First-principles data

## 3C-SiC (F-43m) with Al on 6.25% of the C sites (3.0×10²¹ cm⁻³), periodic array of neutral dopants, at the undoped r2SCAN lattice, no spin-orbit coupling
HSE06 on r2SCAN geometries results
remark: not checked against measurements
doping-induced shift ΔE of the lowest sublevel of the split CB edge for minority-spin electrons: -0.253 eV
spectral weight of the lowest minority-spin CBM-derived level: 27 %
energy of the second-lowest minority-spin CBM-derived level relative to the undoped CBM: 0.170 eV
2nd-lowest E$_c$ sublevel spectral weight (minority spin): 66 %